DFT results

formula	space group	case	theory	strain normal to the (0001) plane [%]
LiAgTa2O6	R3, no. 146	(0001) in-plane biaxial strain of -2%	PBE	1.447
hexagonal cadmium telluride	-	(0001) in-plane biaxial strain of +2%	PBE	-1.403